First-principles data

HSE06 run on hexagonal lanthanum sesquioxide (P-3m1), N_O–Al_La pair, charge +2, spin 1/2, on the O site with 4 La at a mean 2.39 Å, about C1 symmetry, nucleus: La with 6 O at 2.31 to 2.70 Å and 1 N at 2.65 Å, 2.65 Å from the atom with the most spin (remark: the isotropic part lacks core polarization) finished: principal ¹³⁹La hyperfine value (smallest in size) = 1.21 MHz, principal ¹³⁹La hyperfine value (middle in size) = -9.04 MHz, principal ¹³⁹La hyperfine value (largest in size) = -10.2 MHz
r2SCAN+rVV10 run on AlEt3 adsorbed on chlorinated monoclinic HfO2(-111), with 2.3 terminal Cl and 6.9 bridging Cl per nm², coverage 0.76 per nm², intact finished: deformation energy of the surface = 0.05 eV, deformation energy of the adsorbate = 0.15 eV, interaction energy of the deformed adsorbate and surface = -1.00 eV, nonlocal dispersion term of the adsorption energy = -0.48 eV